Calculated properties

Li7CuMg48Sc8O64 (I4/mmm)
functional: r²SCAN
net magnetic moment μ: 0.00 μ_B/atom

monoclinic ordered CaZr0.5Ti0.5O3 (P2_1/m)
functional: r²SCAN
net magnetic moment μ: 0.00 μ_B/atom

monoclinic ordered Mg0.5Cd0.5Te0.25Se0.75 (C2)
functional: r²SCAN
net magnetic moment μ: 0.00 μ_B/atom

Ba4PdSn11O16 (Pm)
functional: r²SCAN
net magnetic moment μ: 0.00 μ_B/atom

trigonal NbRu15B24 (P3m1)
functional: r²SCAN
net magnetic moment μ: 0.00 μ_B/atom

orthorhombic TiFe5 (Cmmm)
functional: r²SCAN
net magnetic moment μ: 1.74 μ_B/atom

Cu8Ga7VO16 (C2/m)
functional: r²SCANh
remark: the magnetic order is undecided
net magnetic moment μ: 0.06 μ_B/atom

Sc2CS (R-3m)
functional: r²SCAN+rVV10
net magnetic moment μ: 0.00 μ_B/atom

chalcopyrite LiInTe2
functional: HSE06
net magnetic moment μ: 0.00 μ_B/atom

Ag24NbSb7S32 (Cm)
functional: r²SCANh
net magnetic moment μ: 0.00 μ_B/atom

tetragonal MnCo5Ge2 (I4/mmm)
functional: r²SCAN
net magnetic moment μ: 1.32 μ_B/atom

orthorhombic HfMnGe (Pnma)
functional: r²SCAN
net magnetic moment μ: 0.00 μ_B/atom

Ba3Ti2O6 (I4/mmm)
functional: PBEsol
net magnetic moment μ: 0.00 μ_B/atom

rhombohedral CuSbS3 (R-3)
functional: r²SCAN+rVV10
net magnetic moment μ: 0.00 μ_B/atom

triclinic CrZr7O16 (P1)
functional: r²SCAN
remark: the magnetic order is undecided
net magnetic moment μ: 0.08 μ_B/atom

CaZn7Te8O32 (C2)
functional: r²SCANh
net magnetic moment μ: 0.00 μ_B/atom